DFT results

When ZrSc2Ti3Sn3 (space group #38) is calculated with PET-MAD-S 1.6 (machine-learned potential) (remark: doubtful: it relaxed to a cell whose proportions differ from the given one's by over 8%), the energy of formation is -0.5 eV per atom.